- Hf3Zr3C2N2 (Pm), -0.8% biaxial strain in the (010) plane: LDA a 5.573 Å, unit-cell edge length b 3.245 Å, lattice parameter c 7.928 Å, density 10.29 g/cm³, avg. NN distance rNN 2.219 Å, min. N–1NN distance 2.183 Å
- L12 ZnPt3: PBEsol (remark: doubtful) density 18.56 g/cm³
- CuAu-type InGaAs2: PBEsol mean atomic volume 25.5 A^3/atom
- Si2N2O (Cmc21), +1% equibiaxial strain in (100): WC harmonic mean of the directional hole effective masses 1.998 m_0